Calculated properties

We ran a collision-limit estimate on PBE0-D3(BJ) on the gas-phase reaction Sr(tfac)2 → Sr(tfac) + tfac (tfac: trifluoroacetylacetonato) (remark: not checked against measurements) and found that its upper limit of log10 k∞ (k∞ in s⁻¹) at 200 °C is -34.9, its upper limit of log10 k∞ (k∞ in s⁻¹) at 300 °C is -25.2 and its upper limit of log10 k∞ (k∞ in s⁻¹) at 400 °C is -18.4.
We ran rev-vdW-DF2 on the SiCl4 adsorption complex on clean Co(0001) (intact molecule, surface coverage 1.19 nm^-2) (remark: the same calculation in r2SCAN+rVV10 missed its lab check; at best metastable, as a reacted form is lower in r2SCAN+rVV10) and found that its ΔE_ads (negative means binding) is -0.42 eV.
We ran PBE0-D3(BJ) on the gas-phase reaction GeCl3(NHMe) → GeHCl3 + HN=CH2 (remark: not checked against measurements) and found that its ΔH‡ (298 K), one step is 309.8 kJ mol⁻¹ and its activation entropy ΔS‡ at T = 298 K and p = 1 bar for a single step is -13 J/(mol K).
We ran RPBE on a supported Al_5 cluster on bare TiN(100) (lowest-energy geometry found, no chemical reaction with the support) (remark: the same calculation in r2SCAN+rVV10 missed its lab check; a larger cell may hold a lower, longer shape) and found that its per-atom dissociation energy of the supported cluster into isolated adatoms is 0.57 eV, its energy to remove one atom from the cluster as an isolated adatom is 0.46 eV, its ΔE per atom relative to bulk metal is 0.49 eV, its per-atom atomization energy of the supported cluster, to free atoms and the bare surface is 2.67 eV and its energy cost of dividing into two surface-bound clusters with 3 and 2 atoms is 0.72 eV.
We ran rev-vdW-DF2//r2SCAN+rVV10 on the reaction Ga* + F* + CH4(g) → Ga(CH3)* + HF(g) at a top Ga atom (originally bonded to 3 N and 3 F) on GaN(0001), with three F for every four top Ga atoms (1.40 nm² slab cell) (remark: not checked against measurements; the polar slab has an unscreened field) and found that its reaction energy of the ligand uptake step is 0.89 eV.
When the reaction O-H* + Ru(EtCp)2 → O-Ru(EtCp)* + EtCpH (Ru(EtCp)2 = bis(ethylcyclopentadienyl)ruthenium) at a full inhibitor layer of butyltrihydroxysilane (bound by Si(nBu)(OH)3 + H* → SiC4H11O2* + H2O; 2.8 per nm²) on amorphous SiO2 with 4.1 OH per 100 Å² of surface (in-plane cell area 1.45 nm²) is calculated with ωB97M-V//r2SCAN+rVV10 (remark: not checked against measurements; from a constrained structure, not a true saddle; one patch of a glass that a learned potential made; the slab has a lower form), the transition-state energy relative to the separated reactants is 2.21 eV and the activation energy from the adsorbed state is 3.26 eV.
We ran PBE0-D3(BJ)//ωB97X-D3(BJ) on gaseous ZrBr4 (name: zirconium tetrabromide) and found that its vertical ionization potential is 10.39 eV.
We ran scalar-relativistic r2SCAN on the isolated neutral In–Lu diatomic system (lowest-energy electronic state found) and found that its ΔE from the lowest to the next-lowest electronic configuration found at R = 2.6 Å is 0.77 eV.
We ran ωB97X-D3(BJ) on gaseous AlH2(NEtMe)⁺ (doublet, cation of: (ethylmethylamido)dihydridoaluminium) and found that its Al Hirshfeld charge is 0.62 e, its net Hirshfeld charge on each monatomic H ligand of the central Al is -0.12 e, its net Hirshfeld charge on the ethylmethylamide ligand is 0.61 e, its integrated spin density on the Al atom (Hirshfeld partitioning) is 0.03, its Hirshfeld spin population of each monatomic H ligand on the central Al is 0.02 and its ethylmethylamido Hirshfeld spin population is 0.94.
We ran RPBE on diffusion of the pair of substitutional S and a vacancy on Ni sites in bulk CsCl-type NiAl (remark: not checked against measurements) and found that its migration barrier Em is 2.48 eV.
We ran LAK on r2SCAN geometries on an O atom (bonded to 3 In and 1 Ga; 3.62 Å from the defect) at interstitial H (charge -1; as a hydroxyl; nearest metals In at 2.5 Å, Zn at 2.7 Å, In at 2.7 Å, In at 2.8 Å and Zn at 3.1 Å) in amorphous In-Ga-Zn-O (In:Ga:Zn = 3:1:1) (remark: such values missed their lab check; a learned potential made the glass; it may ionize in a larger cell; metals trap two of the electrons, and in HSE06 such forms are almost never as stable as charge +1) and found that its ¹⁷O C_Q is -3.45 MHz.
When Co on Si's site in diamond cubic Si [Fd-3m] (charge +1, no free-carrier scattering, 1e20 defects/cm³) is calculated with HSE06 (partly with r2SCAN force constants) + T-matrix and Boltzmann transport (remark: the same calculation in r2SCAN missed its lab check on dopants that give free carriers; from a small supercell, whose images affect the defect strongly), the average phonon-defect relaxation rate 1/τ at 1 THz, force-constant change only is 0.079 ns⁻¹, the average phonon-defect relaxation rate 1/τ at 1.5 THz, force-constant change only is 0.39 ns⁻¹, the average phonon-defect relaxation rate 1/τ at 2 THz, force-constant change only is 1.2 ns⁻¹, the average phonon-defect relaxation rate 1/τ at 3 THz, force-constant change only is 12 ns⁻¹, the average phonon-defect relaxation rate 1/τ at 4 THz, force-constant change only is 110 ns⁻¹ and the average phonon-defect relaxation rate 1/τ at 6 THz, force-constant change only is 94 ns⁻¹.
We ran harmonic transition-state theory on r2SCAN+rVV10//rev-vdW-DF2 on the surface reaction Mo(C2H5)Cl3* + H* ⟶ MoCl3* + C2H6* on the Mo(110) slab (remark: the same calculation in rev-vdW-DF2 missed its lab check on barriers; further bonds break past the saddle) and found that its log10 kb (s⁻¹ per site, unit coverages) at 300 °C is 13.1.
We ran ωB97M-V/SMD//B3LYP-D4 on the first intermediate in the aqueous cleavage of the B-O bond of B(OH)2-OSi(OH)3 (a cluster model of borosilicate glass) by HF with HCl (3 further explicit waters, etchant at 1 mol/L, its parts already together, associative path; at this point: adduct) and found that its B–O(leaving group) Wiberg bond index is 0.70, its IAO charge on the central B atom is 0.95 e, its q_IAO(leaving O) is -0.90 e and its B-F WBO (newly formed bond) is 0.68.
We ran DD-PBE0 on HSE06 geometries on a pair made of substitutional C on the O site and a vacancy on the O sublattice (C_O–V_O) in corundum (Al2O3) (charge +1, spin 1/2, about C1 symmetry, nucleus: Al with 4 O at 1.77 to 2.03 Å and 1 C at 1.87 Å, 1.87 Å from the atom with the most spin) (remark: the isotropic part lacks core polarization) and found that its ²⁷Al Fermi contact coupling A_iso is -31.8 MHz and its ²⁷Al dipolar hyperfine coupling b (A∥ = a_iso + 2b) is 2.91 MHz.
When an O atom (bonded to 2 Al at 1.70 to 1.81 Å with an angle of 156°; 4.7 Å from the defect's centre; 3.7 Å into the amorphous Al2O3 from the interface) at an O vacancy (charge 0; 5.2 Å into the amorphous Al2O3 from the interface) in a stack of amorphous Al2O3/amorphous InGa3Zn2O8 heterostructure is calculated with DFT-HSE06 (remark: one small model of the interface), the ground-state IAO charge of O is -0.94 e.
When CH4(ads) → CH3(ads) + H(ads) on HfSi(210) (Si termination, b < c < a setting) is calculated with harmonic transition-state theory on r2SCAN+rVV10//rev-vdW-DF2 (remark: the same calculation in rev-vdW-DF2 missed its lab check on barriers), the log10 of the forward rate constant in s⁻¹ at 200 °C is 1.5, the log10 of the forward rate constant in s⁻¹ at 300 °C is 3.4, the log10 of the forward rate constant in s⁻¹ at 400 °C is 4.7, the log10 kb (s⁻¹ per site, unit coverages) at 300 °C is 9.0 and the log10 of the reaction probability per gas-surface collision at 300 °C is -7.9.
We ran rev-vdW-DF2 on an ordered monolayer of the carboxylic acid C3H6O2 (R-COOH → RCOO* + H*, R = ethyl, H* on a surface anion) on clean monoclinic HfO2(001) (molecules packed at 3.79 per nm², 1 to a cell) (remark: not checked against measurements; includes a rearrangement of the surface) and found that its reaction energy per molecule relative to the uncoated surface and gas-phase molecules (negative = favorable) is -2.48 eV and its energy change per unit area on reaction of the gas with the uncoated surface (negative if energy is released) is -9.4 eV/nm².
We ran r2SCAN-D4//ωB97X-D3(BJ) on the gas-phase dissociative ionization e⁻ + Ru(allyl)(cod) → Ru(allyl)⁺ + cod + 2 e⁻ (cod: 1,5-cyclooctadiene) (remark: not checked against measurements) and found that its thermochemical onset at 0 K is 9.90 eV.
When a Zn atom (bonded to 4 O; 3.76 Å from the defect) at an O vacancy holding one H (charge -1; as H on metal; the missing O was bonded to 2 In, 1 Ga and 1 Zn; nearest metals Zn at 1.8 Å, In at 1.8 Å, Ga at 1.9 Å, In at 2.7 Å and Ga at 3.3 Å) in amorphous InGaZnO4 cooled from the melt at 270 K/ps is calculated with LAK on r2SCAN geometries (remark: such values missed their lab check; a learned potential made the glass; it may ionize in a larger cell; metals trap two of the electrons, and in HSE06 such forms are almost never as stable as charge +1; includes a lasting rearrangement of the glass), the ⁶⁷Zn quadrupolar coupling constant C_Q is 25.6 MHz.
We ran DFT-PBEsol on He migration by the interstitial mechanism in Al [Fm-3m] (path: the lowest for long-range travel) (remark: a rival form or path lies close; it may have changed its form; this method missed its lab check) and found that its Em at -2% biaxial (111) in-plane strain, most favourable orientation is 0.052 eV.
We ran r2SCAN+rVV10 on one CO molecule on freestanding N-doped porous graphene (pore of one missing six-atom ring, 6 substitutional N atoms at the rim) (chemisorbed) (remark: one such state, which may not be the lowest) and found that its maximum atomic displacement Δr_max within the membrane is 0.23 Å and its net magnetic moment is 0.00 Bohr magnetons.
We ran r2SCAN+rVV10 on a 6-atom Ru cluster on Ta(110) (lowest heaped or upright form) and found that its minimum Ru–Ru distance within the cluster is 2.45 Å, its nearest-neighbour distance to surface Ta is 2.41 Å, its Bader charge transfer from the cluster to the support (positive when the cluster loses electrons) is -3.64 e, its cluster-projected net spin moment, Hirshfeld scheme is 3.9 Bohr magnetons and its E_adh (vs. isolated cluster at its as-adsorbed geometry, positive if bound) is 23.69 eV.
We ran HSE06 (partly with r2SCAN force constants) + T-matrix and Boltzmann transport on substitutional Gd on the Mg site (Gd_Mg) in MgO (charge +1, defect conc. 1E20 cm-3, w/o free-carrier scattering) (remark: the same calculation in r2SCAN missed its lab check on dopants that give free carriers; the defect's scattering is probably a little low) and found that its lattice thermal conductivity (T = 300 K, boundary mean free path Λb = 20 nm) is 15.6 W/mK, its lattice thermal conductivity (T = 300 K, boundary mean free path Λb = 100 nm) is 22.9 W/mK and its lattice thermal conductivity (T = 300 K, boundary mean free path Λb = 1000 nm) is 29.3 W/mK.